Calculations on the HCOOH* + I* → HCOO* + HI* step on the (111) surface of Mo with rev-vdW-DF2 (remark: this method missed its lab check) yield an E$_a$ relative to separately adsorbed reactants of 1.44 eV.